Calculated properties

V_O defect in the interface region of a-HfO2 on a-SiO2, 1.2 Å into the a-HfO2 from interface 1 by DFT-r2SCAN (remark: one site in one model; shallow levels aren't counted; a nearby site is lower; a lower state of another sort isn't counted; a lower structure may be missing) -> stable charge with the Fermi level at the VBM of amorphous HfO2 2 e, stable charge with the Fermi level at the CBM of amorphous HfO2 0.00 e